Relaxed structures from a DFT study of perovskite SrTiO3 with 1 In for Ti and 1 F for O in 4 formula units; lowest arrangement found, stress-free

They can include metastable forms, forms that only their symmetry keeps from distorting, and reference structures, such as a clean host or a free molecule. Many lattices were held, and may come from another functional. Learned potentials proposed many of the starting structures, and made any amorphous part.

A crystal, started in the perovskite structure (1 F, 1 In, 11 O, 4 Sr and 3 Ti atoms), relaxed in PBEsol with the lattice free:
20
Lattice="3.9083 3.9876 0.0073 3.9062 -3.9854 -0.0163 0.0091 -0.0236 -7.9608" pbc="T T T"
Sr 3.878 -3.95 -7.955
O 1.987 -1.922 -7.903
Sr 3.843 0.004 -7.878
O 1.923 1.801 -7.95
O 5.917 -0.085 -6.152
Ti 5.843 -1.957 -6.103
Ti 1.918 -1.951 -6.003
O 3.904 -1.975 -5.964
O 3.885 1.837 -6.023
O 1.871 -0.068 -5.849
Sr 3.949 -0.035 -4.188
Sr 7.759 0 -4.111
O 5.797 1.719 -4.101
O 5.882 -1.844 -4.014
O 2.48 0.112 -2.172
O 4.012 -2.41 -2.063
Ti 1.987 1.852 -2.129
In 1.941 -1.91 -2.045
O 3.778 2.52 -1.956
F 5.388 -0.071 -1.846
